First-principles data

Calculations on monoclinic (P21/c) Hf0.5Zr0.5O2 with La on 12.5% of the cation sites and Mo on 6.25% of the cation sites (stress-free, one quasi-random Hf13Zr13La4Mo2O64 cell) with r2SCAN+rVV10 (remark: not checked against measurements; the monoclinic phase is strongly distorted) yield a calculated band gap E_g (counting any defect levels) of 2.3 eV. With RPBE ΔSCF on r2SCAN+rVV10 geometries, we obtain for an N atom (bonded to 2 H and C, and to Mo of the surface) of intact adsorbed MeNH2 on adsorbate-free Mo (110) facet (coverage 0.89 per nm²) (remark: not checked against measurements) a core-level N 1s binding-energy shift (relative to N bonded to 2 H and C in gaseous MeNH2, after adding the adsorbate-free surface's work function) of -0.62 eV. Calculations on the gas-phase reaction Mo(OH)F5 + H2O → Mo(OH)2F4 + HF with transition-state theory with Eckart tunneling on ωB97M-V//ωB97X-D3(BJ) (remark: this method missed its lab check on rates) yield a high-pressure-limit log₁₀(reaction efficiency per collision) at 100 °C of -12.7, a high-pressure-limit log₁₀(reaction efficiency per collision) at 200 °C of -11.2, a high-pressure-limit log₁₀(reaction efficiency per collision) at 300 °C of -10.2 and a high-pressure-limit log₁₀(reaction efficiency per collision) at 400 °C of -9.5. With LAK on r2SCAN geometries, we obtain for InGaZnO4 (R3m) with Sb on 4% of the Zn sites (4.9×10²⁰ cm⁻³) (crystal with Ga and Zn in separate layers, periodic array of neutral dopants, at the undoped r2SCAN lattice, site symmetry m, no spin-orbit coupling) (remark: the same calculation in HSE06 missed its lab check) a calculated dopant-induced band-gap change ΔE_g between host-derived band edges of 0.274 eV. Calculations on a Mg atom occupying a Ga lattice site neighboring a Si atom occupying an As lattice site in ZB GaAs (charge 0) with r²SCAN (remark: such values missed their lab check; one k-point can split like atoms by about 0.3 eV) yield an initial-state As 3d core-level binding-energy shift relative to the perfect crystal (single atom 3.2 Å from the defect center, lower value of the 2 inequivalent sites at that distance) of -0.49 eV, an arsenic 3d initial-state chemical shift in binding energy, referenced to the perfect lattice and averaged over the 2 atoms in the higher-valued of 2 distinct sets lying 3.2 Å from the centre of the defect of -0.41 eV, an initial-state As 3d core-level binding-energy shift relative to the perfect crystal (single atom 4.9 Å from the defect center, lower value of the 2 inequivalent sites at that distance) of 0.05 eV and an arsenic 3d initial-state chemical shift in binding energy, referenced to the perfect lattice and averaged over the 2 atoms in the higher-valued of 2 distinct sets lying 4.9 Å from the centre of the defect of 0.11 eV. Calculations on an N atom (in a molecule with no bond to the surface; bonded to 3 Si) of intact adsorbed trisilylamine on amorphous Al2O3 with a surface OH density of 7.2 nm⁻² (coverage 0.90 per nm²) with r2SCAN ΔSCF on r2SCAN+rVV10 geometries (remark: not checked against measurements; one small patch, and a learned potential made the glass; the surface is metastable, as it has a lower form) yield a XPS chemical shift of N 1s vs. N bonded to 3 Si in SiH3(NSi2H6)(g) of -1.26 eV, a N 1s binding-energy shift excluding final-state relaxation, relative to N coordinated to 3 Si in gaseous SiH3(NSi2H6) of -0.40 eV and a N 1s final-state shift (screening part only) vs. N bonded to 3 Si in SiH3(NSi2H6)(g) of -0.86 eV. With r2SCAN+rVV10//rev-vdW-DF2, we obtain for the reaction Al(CH3)2Cl* → Al(CH3)Cl* + CH3* on Al/Ni-terminated NiAl(110) precovered with 3.0 Me-amd per nm² (1.64 nm² cell, Me-amd: N,N'-dimethylacetamidinate) (remark: the same calculation in rev-vdW-DF2 missed its lab check on clean surfaces' barriers) a barrier height from the adsorbed reactant to the transition state of 0.42 eV. With r2SCAN+rVV10, we obtain for a C atom (bonded to H and 2 N) of intact adsorbed imidazole on ZrO2(-111) (monoclinic, hydroxylated, bridging OH at 4.5 nm⁻²) (coverage 0.75 per nm²) a bond distance R(C–H) of 1.08 angstrom, a C-N bond length (min) of 1.32 angstrom, a maximum bond distance r_max(C–N) of 1.35 angstrom and a perpendicular height above the outermost heavy atom of the adsorbate-free substrate of 1.6 angstrom. With r2SCAN+rVV10, we obtain for a single W atom adsorbed on Ag(100) an energy change when the adatom swaps with a surface atom of -0.967 eV. With HSE06 on r2SCAN geometries, we obtain for an H atom (neighbours Ga at 1.65 Å (which has 4 O), In at 2.29 Å (5 O); nearest O at 2.63 and 2.63 Å) at an O vacancy holding one H (charge 0; as H on metal; the missing O was bonded to 2 In and 2 Ga; nearest metals Ga at 2.0 Å, Ga at 2.0 Å, In at 2.5 Å, In at 2.5 Å and In at 3.5 Å) in a-In–Ga–Zn–O with cation ratio In:Ga:Zn = 2:3:1 (remark: not checked against measurements; a learned potential made the glass; this form is never the stable one in HSE06) a one-third of the trace of the ¹H hyperfine tensor of 84 MHz, a ¹H A-tensor principal value (smallest by absolute value) of 77.0 MHz, an A_mid(¹H) (hyperfine principal value of intermediate magnitude) of 80.0 MHz and a ¹H hyperfine interaction along the principal axis of strongest coupling of 96.0 MHz. Calculations on AlHCl* dissociating to AlH* + Cl* on Al/Cu-terminated η2-CuAl(001) (b < c < a) with r2SCAN+rVV10//rev-vdW-DF2 (remark: the same calculation in rev-vdW-DF2 missed its lab check; the saddle has no imaginary mode on a rigid slab) yield a barrier height from the adsorbed reactant to the transition state of 0.42 eV. Calculations on gaseous SnI (name: tin monoiodide) with binary-encounter-Bethe (BEB) theory on G0W0 levels//ωB97X-D3(BJ) (remark: not checked against measurements) yield an electron kinetic energy at the ionisation cross-section peak (E_peak) of 46 eV. With LAK on r2SCAN geometries, we obtain for a Ga atom (neighbours O at 1.84, 1.90 and 1.91 Å; H at 1.62 Å; nearest metal Ga at 2.86 Å; 1.62 Å from the defect) at an O vacancy holding one H (charge 0; as H on metal; the missing O was bonded to 2 Ga and 1 Zn; nearest metals Ga at 1.7 Å, Ga at 1.9 Å, Zn at 2.0 Å, Zn at 3.1 Å and Ga at 3.3 Å) in amorphous Ga-Zn-O with Ga:Zn = 2:1 (remark: a learned potential made the glass; it may ionize in a larger cell; this form is never the stable one in HSE06) an integrated s spin density within the atom's PAW sphere of -0.007 electrons, a p-orbital spin population in the atom's PAW sphere of 0.000 electrons and a local d spin magnetization in the PAW sphere of 0.012 electrons. With r2SCAN on r2SCAN+rVV10 geometries, we obtain for a Br atom (bonded to Zn of the surface; accepting an H bond from S) of reacted HBr (split into Br (on Zn) and H (on S)) on bare zinc-blende ZnS(110) (coverage 0.82 per nm²) (remark: other products may be lower) a Bader charge on Br in the ground state of -0.54 e, a Bader charge on Br in the core-hole state, including the charge of the hole of 0.12 e and an increase in the adsorbate's Bader electron population with the core hole (an overestimate of the charge transfer) of 0.34. With HSE, we obtain for a S atom occupying a C lattice site neighboring a Ti atom occupying a Si lattice site in 4H-SiC in P63mc (4H polytype, charge +1, spin 1/2, on the quasi-cubic site of C and the quasi-cubic site of Si, about Cs symmetry, nucleus: Si with 3 C at 1.84 to 1.85 Å and 1 S at 2.17 Å, 3.78 Å from the atom with the most spin, mean of 2 alike) (remark: not fully relaxed) a net unpaired spin inside the atomic Voronoi polyhedron of 0.011 electrons, a PAW-sphere s spin population of the atom of 0.002 electrons, a p-orbital spin population in the atom's PAW sphere of 0.004 electrons and a d-projected spin magnetization within the atom's PAW sphere of 0.001 electrons. With one-shot HSE06 on r2SCAN+rVV10 orbitals and geometries, we obtain for zb-GaN (F-43m) (110) free-standing film of 10 cation layers (indexed on a 4.5 × 4.5 × 4.5 Å cell, 2×2 cell, with 3 HF taken up on each face per 57 Å² cell) (remark: not checked against measurements; sensitive to the arrangement of H; the k-mesh can miss a band edge) a mean electron affinity χ of the two faces, referenced to the bulk conduction band minimum of 5.03 eV. With r2SCAN+rVV10, we obtain for the etch step (*N)2Si(OH)2 + H2O(g) → (*N)Si(OH)3 + *NH (H2O breaking the Si-N back bond; once the site has reacted with 1 H2O; the site also has a dative bond to *NH2) on OH/NH-terminated β-Si3N4(0001) (6.0 OH/nm², 6.0 NH/nm²) (1.50 nm² cell) (remark: not checked against measurements; other bonds change too; the surface is metastable, as it has a lower form) a product energy relative to the separated reactants at the best site found of -1.94 eV. Calculations on a C atom occupying an O lattice site neighboring a La atom occupying a Hf lattice site in monoclinic HfO2 (on the O site with 4 Hf neighbours at a mean 2.20 Å, net spin 1 μB at charge 0 and 0 μB at charge -1) with DD-r2SCAN (remark: such values missed their lab check) yield an emission FWHM at 0 K for electron capture in charge state 0 of 0.52 eV. Calculations on an I atom (bonded to Ti, and to Si of the surface) of intact adsorbed TiI4 on pristine NiSi(010) in the Pnma setting with b as the smallest lattice parameter (coverage 0.89 per nm²) with r2SCAN ΔSCF on r2SCAN+rVV10 geometries (remark: its lab check passed, but had no case like this; the thin slab distorts; the surface is metastable, as it has a lower form; partly dissociated, with a bond stretched by over 18%; at best metastable, as a reacted form is lower) yield a binding energy of the I 3d5/2 photoemission line (zero at the Fermi level, calibrated using one measured line) of 619.18 eV. With HSE06 on r2SCAN geometries, we obtain for an O atom (bonded to 2 In and 2 Zn; 3.45 Å from the defect) at an O vacancy (charge 0; the missing O was bonded to 4 In; nearest metals In at 1.4 Å, In at 2.0 Å, In at 2.4 Å, In at 2.8 Å and Zn at 3.7 Å) in amorphous In-Zn-O with In:Zn = 2:1 (remark: such values missed their lab check; a learned potential made the glass; the sign means little, as η is near 1) a ¹⁷O C_Q of -2.20 MHz. Calculations on a Sn atom occupying a Ga lattice site neighboring a Ga vacancy defect in beta-Ga2O3 in C2/m (charge -1, spin 1/2, on the Ga site with 4 O at a mean 1.84 Å and the Ga site with 4 O at a mean 1.84 Å, about Cs symmetry, nucleus: Ga with 4 O at 1.83 to 1.86 Å, 3.27 Å from the atom with the most spin, mean of 2 alike) with DD-PBE0 on HSE06 geometries (remark: this charge is never the stable one) yield a C_Q(⁶⁹Ga) of 13.6 MHz and a net unpaired spin inside the atomic Voronoi polyhedron of -0.001 electrons. Calculations on SiH3N(CH3)2 adsorbed on a Co/Si-terminated CoSi(100) slab already carrying 0.6 iPr-dad per nm² (1.56 nm² cell, iPr-dad: 1,4-diisopropyl-1,4-diazabutadiene) with RPBE//rev-vdW-DF2 (remark: the same calculation in rev-vdW-DF2 missed its lab check on clean surfaces; it may split as it lands; an adsorbed state may be short-lived; the clean surface's cell may differ in width) yield a change in adsorption energy relative to the clean surface (positive = weaker binding) of 0.35 eV. With r2SCAN+rVV10, we obtain for initially unpassivated cobalt (0001) surface with hydrogen adsorbed to an areal density of 14.3 atoms/nm² (0.63 nm² cell) a mean net atomic charge (Bader) before modification, surface Co that gains 2 added H neighbors of -0.02 e, a mean Bader charge of surface Co bonded to 2 added H, after modification of 0.22 e, a ⟨d(Co–Co)⟩ of the intact back bonds before modification for surface Co bonded to 2 of the added H atoms of 2.442 angstrom and a mean Co–Co back-bond length after modification, intact back bonds of surface Co bonded to 2 added H of 2.451 angstrom. Calculations on wz-CdS (P6_3mc) with 2.78% In substitution on the Cd sublattice, 5.5×10²⁰ cm⁻³ (periodic array of neutral dopants, at the undoped r2SCAN+rVV10 lattice, no spin-orbit coupling) with TASK on r2SCAN geometries (remark: not checked against measurements) yield a Fermi level position above the CBM (pristine host, same electron density, compensating jellium) of 0.829 eV.